{"formula": "Aurivillius-phase SrBi2Ta2O9", "sg": "Cmc21", "case": "K on Bi's site", "xc": "r2SCAN", "remark": "the spin is unsure; this charge state isn't settled", "m_loc(K), q = +3, PAW-sphere projection [Bohr magnetons]": 0.00, "m_loc(K), q = +2, PAW-sphere projection [Bohr magnetons]": 0.00, "m_loc(K), q = +1, PAW-sphere projection [Bohr magnetons]": 0.00}
{"formula": "sinoite (disilicon dinitride oxide)", "case": "interstitial Mn (Mn_i) diffusion, path: the lowest for long-range travel along one line, charge +2", "xc": "PBEsol", "remark": "not checked against measurements", "migration energy ΔEm [eV]": 0.64, "migration volume ΔVm = ∂Em/∂P [Å^3]": 9.6}
{"formula": "S⁺ + Br + 2e⁻ channel of gas-phase SBr electron ionization", "xc": "CCSD(T)//ωB97X-D3(BJ)", "remark": "not checked against measurements", "thermochemical reaction threshold ΔE(0 K) [eV]": 12.64}
{"formula": "amorphous GaF3", "case": "reaction Ga(CH3)2* + F* → Ga vacancy + GaF(CH3)2(g) at a top Ga atom (originally bonded to 5 F), 1.39 nm² cell", "xc": "HSE06-D3(BJ)//r2SCAN+rVV10", "remark": "not checked against measurements; a state may be metastable; one site of one small amorphous model", "energy required for desorption of the etch product [eV]": 2.15}
{"formula": "the aqueous reaction HF + SiF2(OSiH3)2 → SiF3(OSiH3) + SiH3(OH)", "case": "undissociated molecules at 1 mol/L in pure water, no explicit solvent", "xc": "LC-ωPBE-D3(BJ)/SMD//B3LYP-D4", "remark": "checked against only a few measurements; the continuum hydrates HF too weakly", "reaction Gibbs energy ΔrG at 25 °C [kJ mol⁻¹]": -9.1}
{"formula": "gas-phase ion-pair formation e⁻ + FeCpH(CO) → FeCpH⁻ + CO⁺ + e⁻", "xc": "B2GP-PLYP-D3(BJ)//ωB97X-D3(BJ)", "remark": "not checked against measurements", "thermochemical reaction threshold ΔE(0 K) [eV]": 14.21}
{"formula": "aqueous cleavage of the Ge-Ge bond of GeH2(GeH3)-GeH3 (a cluster model of germanium) by water (helped by ethylenediamine)", "case": "direct mechanism with no adduct intermediate, 3 additional explicit waters, etchant concentration 1 mol/L", "xc": "ωB97M-V/C-PCM//B3LYP-D4", "remark": "this method missed its lab check; no saddle was found, so a constrained structure stands in for it", "Gibbs energy of the first transition state relative to the separated reactants (Ge-O forms, Ge-Ge breaks and 2 H transfers, 25 °C) [kJ/mol]": 127.9}
{"formula": "the gas-phase reaction CoCp(CO)(NH3) → CoCp(NH3) + CO", "xc": "PBE0-D3(BJ)", "remark": "a ground state's spin is unsure", "interatomic distance from cobalt to the carbon atom of the leaving ligand in the reactant [Å]": 1.784, "total Wiberg-Mayer bond index to the leaving ligand": 0.97, "relaxed stretching force constant of the bond being broken [N/m]": 267, "QTAIM charge of the leaving ligand in the reactant [e]": -0.30, "non-ZPE-corrected dissociation energy to fragments in their unrelaxed geometries [kJ mol⁻¹]": 180}
{"formula": "reaction MoO2Cl2* + B* → MoO2Cl* + BCl* on the Mo(321) surface", "xc": "harmonic transition-state theory on RPBE//rev-vdW-DF2", "remark": "only an estimate, as no saddle converged", "lg(kf/s⁻¹) at 200 °C, site-normalised, unit coverages": 0.6, "lg(kf/s⁻¹) at 300 °C, site-normalised, unit coverages": 2.9, "lg(kf/s⁻¹) at 400 °C, site-normalised, unit coverages": 4.5, "log10 of the reverse rate constant in s⁻¹ at 300 °C, per site at unit coverages": 3.0}
{"formula": "Mo–Br bond cleavage in adsorbed MoBr, leaving Mo* and Br*, on tetragonal MoSi2(112) with Si termination", "xc": "harmonic transition-state theory on optB88-vdW//rev-vdW-DF2", "remark": "the same calculation in rev-vdW-DF2 missed its lab check on barriers", "log10 kf(200 °C) in s⁻¹": 2.7, "log10 kf(300 °C) in s⁻¹": 4.4, "log10 kf(400 °C) in s⁻¹": 5.6, "log10 of the reverse rate constant in s⁻¹ at 300 °C, per site at unit coverages": 10.4}
{"formula": "Si(111) with a full top-site H termination (one H per top Si atom) after adsorbing 3.5 HCl per nm²", "case": "removal of one surface atom as SiCl4(g), 1.15 nm^2 surface supercell", "xc": "RPBE//r2SCAN+rVV10", "remark": "not checked against measurements; a rebuilt layer, which a real surface needn't reach; an upper bound", "energy required for removal at the least strongly held site found, any ligands being taken from the surface [eV]": 1.69}
{"formula": "gaseous Sn(dmamp)", "case": "name: (1-dimethylamino-2-methyl-2-propoxo)tin", "xc": "ωB97M-V//ωB97X-D3(BJ)", "Sn 5p character of the vertically ionized orbital [%]": 90, "O 2p character of the vertically ionized orbital [%]": 6, "RMS radius of the orbital vacated by vertical ionization [Å]": 2.0}
{"formula": "gaseous W(CO)2⁻", "case": "doublet, anion of: dicarbonyltungsten", "xc": "B2GP-PLYP-D3(BJ)//ωB97X-D3(BJ)", "electronic energy of the quartet relative to the doublet [eV]": 0.29}
{"formula": "titanium (Ti)", "sg": "P6_3/mmc, hexagonal", "case": "interstitial H atom, alternative low-energy site, H coordinated by 4 Ti, 1.76 Å from the nearest ideal Ti position", "xc": "r2SCAN", "energy quantum of the softest of the three localised hydrogen vibrations with the host held fixed [meV]": 128, "second-lowest of the three local vibrational mode energies of H (host atoms fixed) [meV]": 178, "highest vibrational mode energy ħω of H (host atoms fixed) [meV]": 178}
{"formula": "cobalt disilicide (CoSi2)", "sg": "Fm-3m, cubic", "case": "fluorite phase, relaxed tensile test along [100], constant confining pressure of 8 GPa, σ and ε referenced to the hydrostatically compressed crystal", "xc": "r2SCAN", "remark": "run without spin, though a magnetic state lies lower at the highest stress; past the first instability in r2SCAN", "shortest Si–Si bond length at peak stress among bonds present in the unstrained crystal [Å]": 2.34, "maximum Si-Si distance at maximum stress among pairs that are neighbors at zero strain [Å]": 4.20, "d_min(Co–Si) at peak stress (neighbor pairs of the unstrained lattice) [Å]": 2.67, "largest separation of initially neighbouring cobalt and silicon atoms at the highest stress reached [Å]": 2.67}
{"formula": "surface-bound SiN on silicon-terminated C54-TiSi2(111)", "xc": "rev-vdW-DF2", "total net Bader charge summed over the adsorbate atoms [e]": -1.40, "work function shift on adsorption at 1 adsorbate per 1.36 nm² [eV]": -0.01, "highest-frequency harmonic mode of the adsorbate [cm^-1]": 681}
{"formula": "α-AlF3(01-12) at its fivefold site", "case": "ligand transfer F* + Si(CH3)4 → CH3* + SiF(CH3)3, which hands CH3 to a top Al atom (originally bonded to 5 F), 1.92 nm² cell", "xc": "r2SCAN+rVV10", "length of the C–Al bond formed in the reaction, in the product geometry [Å]": 1.96}
{"formula": "CNTi2", "sg": "I4_1/amd, tetragonal", "case": "W diffusion via vacancies, ordered compound, not a random alloy, X_Ti–V_Ti pair (X = migrating atom)", "xc": "optB86b-vdW on r2SCAN geometries", "remark": "not checked against measurements", "solute–vacancy binding energy (positive = attractive) [eV]": 0.44}
{"formula": "monoclinic zirconium dioxide", "sg": "P2_1/c, monoclinic", "case": "Rh at the Zr position, M_tot = 1 μ_B at q = -4, M_tot = 0 μ_B at q = -5, metastable state at q = -5", "xc": "HSE06", "remark": "one charge is never the lowest (negative U); it has rearranged away from the named sites", "offset ΔQ of the potential energy curve minima for charge states -4 and -5 [amu^½ Å]": 8.72, "largest atomic displacement between the -4 and -5 charge states [Å]": 0.76}
{"formula": "the gas-phase reaction [Mg(SH)2]2 → 2 Mg(SH)2", "xc": "r2SCAN-D4//PBE0-D3(BJ)", "remark": "not checked against measurements", "ΔH_diss(298 K) [kJ mol⁻¹]": 184.6}
{"formula": "O_i defect in amorphous In-Ga oxide, cation ratio In:Ga = 2:1", "case": "peroxide configuration when the defect charge is 0, one O coordinated by Ga (2.07 Å) and two In (2.31, 2.55 Å), the other by two In (2.14, 2.19 Å), Fermi energy at the conduction band edge, relative to ½O2", "xc": "DD-PBE0", "remark": "a learned potential made the glass; not checked against measurements, and a related check on crystals missed; one site in one model", "defect formation energy, q = 0 [eV]": 0.90, "defect formation energy, q = -2 [eV]": -1.14}
{"formula": "gaseous ReCl⁺", "case": "sextet, cation of: rhenium monochloride", "xc": "ωB97X-D3(BJ)", "Hirshfeld charge q(Re) [e]": 0.95, "Hirshfeld charge q(Cl) [e]": 0.05, "Hirshfeld spin density on Re": 4.71, "Hirshfeld spin density on Cl": 0.29}
{"formula": "the gas-phase dissociative ionization e⁻ + MoOBr3 → MoOBr2 + Br⁺ + 2 e⁻", "xc": "B2GP-PLYP-D3(BJ)//ωB97X-D3(BJ)", "remark": "not checked against measurements", "thermochemical reaction threshold ΔE(0 K) [eV]": 14.64}
{"formula": "HZO (HfZrO4)", "sg": "Pc, monoclinic", "case": "native O interstitial adjacent to an interstitial H atom, polar orthorhombic phase, Hf and Zr in alternate (001) planes, charge -3, C1 symmetry, local vibrational mode: the 2nd highest of 4", "xc": "r2SCAN", "harmonic frequency shift on replacing the defect's hydrogen with deuterium [cm^-1]": -339.5, "ratio of harmonic wavenumbers before and after replacing the H atom in the defect with deuterium": 1.378}